Computed values

Formula & Case & Theory & Remark & Most stable charge state over the full Si bandgap [e] \\
\hline
interstitial H near the interfaces of the HfO$_2$/SiO$_2$ stack on Si(110) & 1.7 Å into the amorphous HfO2 from interface 3, the second interface of SiO2 with HfO2, bonded to 1 O at charge +1, bonded to 2 Hf at charge -1 & TASK & one site in one model; shallow levels aren't counted & 1 \\
Si dangling bond (backed by two O and one Si) with added NH2 near the interface of SiO2 on Si(110) & d$_{int}$ = 1.4 Å (in a-SiO$_2$, from interface #1) & r2SCAN & one site in one model; shallow levels aren't counted; a lower structure may be missing & 0.00 \\